{"compound": "amorphous SiO2 with 4.1 OH per nm²", "system": "reaction [C4H10O3P]* + Ru(dmbd)(CO)3 → [C4H10O3P]Ru(dmbd)(CO)2* + CO (Ru(dmbd)(CO)3 = tricarbonyl(2,3-dimethylbutadiene)ruthenium) at a full inhibitor layer of butylphosphonic acid (bound by BuPO3H2 + OH* → PC4H10O3* + H2O; 3.4 per nm²), less one molecule per cell,, 1.45 nm² cell, gas at 10 Pa", "method": "transition-state theory on r2SCAN+rVV10", "remark": "not checked against measurements; a higher saddle may lie on the way; an unconfirmed saddle; one patch of a glass that a learned potential made; the reference layer relaxed to a lower form; the slab has a lower form; with estimated vibrations", "log10 of the net rate per site in s⁻¹, ignoring competing reactions (150 °C)": -12.5, "log10 of the net rate per site in s⁻¹, ignoring competing reactions (250 °C)": -10.4, "log10 of the net rate per site in s⁻¹, ignoring competing reactions (350 °C)": -8.9}
{"compound": "bond cleavage in adsorbed SiH₃OC(CH₃)(CHC(CH₃)(O)) yielding the adsorbates SiH₂OC(CH₃)(CHC(CH₃)(O)) and H on the Si-terminated (011) facet of the MnP-type phase of RhSi (cell edges b < a < c)", "method": "harmonic transition-state theory on rev-vdW-DF2", "remark": "this method missed its lab check on barriers; the saddle is mainly another motion than the bond's breaking", "log10 of the backward rate constant in s⁻¹ (300 °C, per site at unit coverages)": -0.5, "log10 of the reaction probability per collision from the gas (300 °C)": 0.0}
{"compound": "CuAu-I ordered InGaAs2", "space_group": "P-4m2", "system": "Si on In's site next to a vacancy of Ga, an ordered alloy, in its lowest form at each charge", "method": "HSE", "remark": "not checked against measurements", "transition level above valence band (-1/-2) [eV]": 0.38, "pressure coefficient of the transition level's height above the valence band (-1/-2) [meV/GPa]": -10, "pressure coefficient of the transition level's depth below the conduction band (-1/-2) [meV/GPa]": 114}
{"compound": "diamond cubic Si", "system": "complex formed by an Au substitutional and a C substitutional (AuSi–CSi), charge +1, Cs but nearly C3v symmetry", "method": "r²SCAN", "mean distance from C to 3 Si neighbours (for the defect's C, 64-site cell, one k-point) [Å]": 1.959, "net spin moment [μB]": 0}
{"compound": "ordered Hf₀.₅Zr₀.₅O₂", "space_group": "No. 2", "system": "Zr-site Ga (GaZr), an ordered alloy, in the growth that favours it most, with chemical potentials relative to the elements of -3.57 eV for Ga and -9.04 eV for Zr", "method": "r2SCAN with HSE06 band edges + a polaron self-interaction correction", "remark": "not checked against measurements", "formation energy with Fermi level at valence band top (charge 0) [eV]": 2.51}
{"compound": "surface of amorphous HfO₂, initially clean, with HBr adsorbed at an areal density of 10.0 nm⁻²", "system": "1.20 nm² cell", "method": "r2SCAN+rVV10", "remark": "a rebuilt layer, which a real surface needn't reach; one patch of a glass that a learned potential made", "mean Bader charge before the modification (lifted surface Hf bonded to 6 Br of the added atoms) [e]": 2.67, "mean Bader charge after the modification (lifted surface Hf bonded to 6 Br of the added atoms) [e]": 2.31}
{"compound": "ZnInGaO₄", "space_group": "No. 160", "system": "In-site Ir (IrIn)", "method": "r2SCAN with HSE06 band edges", "zero phonon line (hole capture at charge 0) [eV]": 1.95, "relaxation energy (hole capture at charge 0) [eV]": 0.69, "mean phonon energy (hole capture at charge 0) [meV]": 61, "lower bound on the Huang Rhys factor (hole capture at charge 0)": 11.2, "classical barrier to nonradiative capture (hole capture at charge 0) [eV]": 0.58, "emission width at 300 K (hole capture at charge 0) [eV]": 0.53}
{"compound": "interstitial H near the interface of SiO2 on Si0.75Ge0.25(001) strained to Si", "system": "6.8 Å into the Si0.75Ge0.25 from interface 2, bonded to 1 Ge + 1 Si at charge +1, bonded to 1 Si at charge -1", "method": "r²SCAN", "remark": "one site in one model; shallow levels aren't counted; its depth differs with its charge", "stable charge with the Fermi level at the VBM of Si0.75Ge0.25 [e]": 1, "stable charge with the Fermi level at the CBM of Si0.75Ge0.25 [e]": -1}
{"compound": "bare Mo(110)", "system": "reaction Ru(EtCp)2 → Ru(EtCp)* + EtCp* (Ru(EtCp)2 = bis(ethylcyclopentadienyl)ruthenium) at a full inhibitor layer of acetylacetone (enol) (bound by Hacac → C5H7O2* + ½ H2; 3.3 per nm²), 1.54 nm² cell", "method": "rev-vdW-DF2//r2SCAN+rVV10", "remark": "not checked against measurements; a surface atom is drawn up, over an unknown barrier; from a constrained structure, not a true saddle; its electronic state is in doubt", "transition-state energy (relative to the separated reactants) [eV]": 6.17, "activation barrier (from the adsorbed state) [eV]": 6.75, "shift of the transition-state energy by the inhibitor (inhibited less uninhibited surface, each at its best site) [eV]": 8.34}
{"compound": "fluorine incorporated in place of oxygen in an amorphous oxide of In, Ga and Zn in the atomic ratio 4:2:3", "system": "at an O site originally bonded to In at 2.09 Å, In at 2.19 Å, In at 2.24 Å, In at 2.28 Å", "method": "r²SCAN", "remark": "a learned potential made the glass; not checked against measurements; one site in one model; in a larger cell the conduction band may take its electrons", "transition level below conduction band (+1/-1) [eV]": -0.98}
{"compound": "diamond-cubic Ge", "system": "Bi-vacancy complex (BiGe–VGe), net spin 1 μB at charge -2 and 0 μB at charge -3", "method": "r²SCAN", "remark": "depends on the cell's size; one charge would lose its carrier to a band; this method missed its lab check", "transition level above valence band (-2/-3) [eV]": 0.47, "transition level below conduction band (-2/-3) [eV]": -0.02}
{"compound": "bare rutile TiO2(110)", "system": "ordered monolayer of the thiol C18H38S (R-SH → RS* + H*, R = octadecyl, H* on a surface anion), 3.49 molecules per nm², 2 per cell", "method": "BEEF-vdW on rev-vdW-DF2 geometries", "remark": "this kind of calculation missed its lab check; sensitive to the slab's thickness; such changes were mostly too negative; protons moved, so the layer isn't quite the equation's product", "change in work function on coating (the step in the vacuum level, with no band bending) [eV]": -1.09}
{"compound": "isolated neutral Kr–I atom pair", "system": "lowest electronic state found, relative to the separate atoms", "method": "scalar-relativistic ωB97M-V", "remark": "not checked against measurements", "interaction energy (0.3 Å apart) [eV]": 11135.6, "interaction energy (0.35 Å apart) [eV]": 7619.0, "interaction energy (0.4 Å apart) [eV]": 5279.8, "interaction energy (0.45 Å apart) [eV]": 3744.5, "interaction energy (0.5 Å apart) [eV]": 2750.7, "interaction energy (0.6 Å apart) [eV]": 1597.8}
{"compound": "amorphous phase of TaC", "system": "without spin", "method": "r²SCAN", "remark": "a learned potential made the glass", "mean Bader charge of C [e]": -1.66, "mean Bader charge of Ta [e]": 1.66}
{"compound": "Ir(111), with a quarter layer of O in fcc hollows (2×2)", "system": "surface Ir atom (bonded to H and 9 Ir, and to B of the adsorbate; 1.1 Å below the adsorbate-free surface's top heavy atom; one of 2 alike) beside reacted BH3 (split into B (on Ir and O), 2 × H (on Ir) and OH (with O from the slab, with no bond to the surface)), coverage 0.98 per nm²", "method": "PBEsol ΔSCF on r2SCAN+rVV10 geometries", "remark": "its lab check passed, but had no case like this; other products may be lower", "core-level Ir 4f7/2 binding energy (from the Fermi level, calibrated to one measured line) [eV]": 60.63, "core-level Ir 4f7/2 binding-energy shift (relative to the substrate's own line) [eV]": -0.18}
{"compound": "amorphous Al2O3 between TiN(001) electrodes with 5.2 more O per nm²", "system": "O atom (bonded to 3 Al at 1.89 to 2.05 Å and 1 Ti at 2.21 Å; 2.3 Å from the defect's centre; 2.1 Å into the amorphous Al2O3 from the electrode's outer plane) at an O vacancy (3.9 Å into the amorphous Al2O3 from the electrode's outer plane) in a stack", "method": "PBEsol ΔSCF on r2SCAN geometries", "remark": "atoms' shifts narrowly missed their lab check; one small model of the interface; the stack has a lower, rebuilt form; the shift's zero is unsure by a few tenths of an eV", "core-level O 1s binding-energy shift (relative to the mean line 3 to 5.5 Å from the metal in the amorphous Al2O3 without the defect) [eV]": -0.14, "initial-state part of the O 1s shift (relative to the mean line 3 to 5.5 Å from the metal in the amorphous Al2O3 without the defect) [eV]": 0.72, "final-state (screening) part of the O 1s shift (relative to the mean line 3 to 5.5 Å from the metal in the amorphous Al2O3 without the defect) [eV]": -0.86}
{"compound": "amorphous In-Ga-Zn oxide (In:Ga:Zn = 5:1:6)", "system": "O atom (bonded to 4 In at 2.15 to 2.23 Å), defect-free, quenched sample 2", "method": "HSE06 on r2SCAN geometries", "remark": "such values missed their lab check; a learned potential made the glass; the sign means little, as η is near 1", "quadrupole coupling C_Q of ¹⁷O [MHz]": -1.50}
{"compound": "amorphous In-Ga-Zn oxide (In:Ga:Zn = 3:2:1)", "system": "In atom (bonded to 5 O; 3.77 Å from the defect) at an O vacancy holding one H (charge +1; as H on metal; the missing O was bonded to 3 In and 1 Ga; nearest metals Ga at 2.1 Å, In at 2.2 Å, In at 2.3 Å, In at 2.6 Å and Zn at 3.6 Å)", "method": "r²SCAN", "remark": "not checked against measurements; a learned potential made the glass; without the cell's charged background, about 0.2 eV higher per unit of positive charge; with the core hole its sign may differ", "initial-state In 1s binding-energy shift (relative to its element's mean in the defect-free film) [eV]": 0.31, "initial-state In 1s binding-energy shift (relative to the same atom without the defect) [eV]": 0.03}
{"compound": "rhombohedral Bi2Te3", "space_group": "R-3m", "system": "Cr on Bi's site", "method": "r2SCAN+rVV10", "distance from the Cr atom to its nearest neighbour, Te (charge 0) [Å]": 2.80, "displacement of the Cr atom from the lattice site (charge 0) [Å]": 0.31, "distance from the Cr atom to its nearest neighbour, Te (charge -1) [Å]": 2.82, "displacement of the Cr atom from the lattice site (charge -1) [Å]": 0.22}
{"compound": "the reaction cyclo[CCCH(O)CHCH]* → CCHCHCH(C)O* on Ru(10-11)", "method": "RPBE//rev-vdW-DF2", "remark": "not checked against measurements", "reaction energy (each species adsorbed separately) [eV]": -0.78}
{"compound": "[Hf(C₃H₂O₄)(OH)₂(H₂O)₃] = [Hf(C₃H₂O₄)(OH)₃(H₂O)]⁻ + H₂O + H⁺ in water", "system": "ligand, in any protonation state: malonate", "method": "r2SCAN-D4/SMD//B3LYP-D4 with no outer waters and a literature proton hydration energy", "remark": "the same calculation in ωB97M-V/SMD missed its lab check; the method's mean absolute error on like measurements is 4.0 log units", "pKa at 25 °C": 2.2}
{"compound": "monoclinic (P21/c) Hf0.5Zr0.5O2 with Y on 3.12% of the cation sites, Gd on 3.12% of the cation sites and compensating vacancies on 1.56% of the O sites", "system": "stress-free, one quasi-random Hf15Zr15YGdO63 cell", "method": "r²SCAN", "remark": "not checked against measurements", "energy relative to the polar Pca21 phase [meV per formula unit]": -43.0}
{"compound": "single Ru adatom on the Ta(110) surface alloy with 25 at.% In in the outermost layer", "method": "transition-state theory on PBEsol with r2SCAN+rVV10's prefactor", "remark": "not checked against measurements; the added element's arrangement is assumed", "rate per path of hopping in the easiest direction (25 °C) [s⁻¹]": 1e-19, "rate per path of hopping in the easiest direction (100 °C) [s⁻¹]": 2.1e-13, "rate per path of hopping in the easiest direction (250 °C) [s⁻¹]": 3.4e-06, "rate per path of hopping in the easiest direction (400 °C) [s⁻¹]": 0.033}
{"compound": "AlN in the NaCl (B1) structure containing 25% scandium on the metal sites", "system": "stress-free, one quasi-random Al36Sc12N48 cell", "method": "r2SCAN+rVV10", "remark": "this method missed its lab check", "energy relative to the wurtzite phase [meV per formula unit]": 169.0}
{"compound": "the aqueous conversion of [Mn(NO3)(H2O)5]⁺ (octahedral, sextet, ligand bound by 1 O) to [Mn(NO3)(H2O)4]⁺ (octahedral, sextet, ligand bound by 2 O)", "system": "balanced by liquid water; ligand, in any protonation state: nitrate", "method": "ωB97M-V/SMD//B3LYP-D4 with 12 explicit outer waters and a learned potential's vibrations", "remark": "not checked against measurements; unsure by about 10 kJ/mol", "standard Gibbs energy change at 25 °C [kJ/mol]": 3.0}
{"compound": "interstitial hydrogen near the interface between amorphous Al₂O₃ and the underlying amorphous InGaZn₄O₇", "system": "1.5 Å into the amorphous Al2O3 from interface 2, bonded to 1 O at charge +1, bonded to 2 In at charge -1, Fermi level at the VBM of amorphous InGaZn4O7, against H2 molecules", "method": "HISS", "remark": "one site in one model; its depth differs with its charge; not checked against measurements", "formation energy (charge -1) [eV]": 4.54}
{"compound": "reaction MoF* → Mo* + F* on Mo/N-terminated β-Mo2N(001)", "method": "r2SCAN+rVV10//rev-vdW-DF2", "remark": "the same calculation in rev-vdW-DF2 missed its lab check", "activation barrier from the adsorbed reactant [eV]": 1.08}
{"compound": "Os", "space_group": "P63/mmc", "system": "Si on Os's site at the I2 stacking fault on (0001)", "method": "r²SCAN", "Bader charge of Si (on the site nearest the fault plane) [e]": 0.50, "distance from Si to its nearest atom (on the site nearest the fault plane) [Å]": 2.705, "Bader charge of Si (far from the fault) [e]": 0.61, "distance from Si to its nearest atom (far from the fault) [Å]": 2.669, "relaxation volume (far from the fault) [Å³]": -1.1}
{"compound": "In₂O₃ (amorphous)", "system": "108 O atoms, defect-free, quenched sample 1", "method": "r²SCAN", "remark": "not checked against measurements; a learned potential made the glass", "mean initial-state O 1s binding-energy shift (of the 36 bonded to 3 In, relative to the mean of all) [eV]": -0.23, "mean initial-state O 1s binding-energy shift (of the 72 bonded to 4 In, relative to the mean of all) [eV]": 0.11}
{"compound": "gaseous RuEt(CO)", "system": "name: carbonyl(ethyl)ruthenium", "method": "ωB97M-V//ωB97X-D3(BJ)", "remark": "not checked against measurements; unsure, as CCSD(T) disagrees", "vertical electron affinity [eV]": 0.61}
{"compound": "amorphous In-Ga-Zn oxide (In:Ga:Zn = 10:1:1)", "system": "O atom (bonded to 3 In and 1 Zn at 1.97 to 2.20 Å), defect-free, quenched sample 2", "method": "LAK on r2SCAN geometries", "remark": "such values missed their lab check; a learned potential made the glass", "quadrupole coupling C_Q of ¹⁷O [MHz]": 1.42}
{"compound": "Ti_6 on tetragonal W₂N (β-Mo₂N type), clean (001) surface", "system": "lowest flat-lying form", "method": "GGA-PBEsol", "remark": "the surface is metastable, as it has a lower form", "shortest Ti-Ti distance within the cluster [Å]": 2.67, "shortest distance to a surface N atom [Å]": 1.93, "net Bader charge on the cluster [e]": 4.27, "net Hirshfeld spin moment on the cluster [μB]": 0.8, "adhesion energy against the free cluster frozen in this shape (positive if bound) [eV]": 23.74}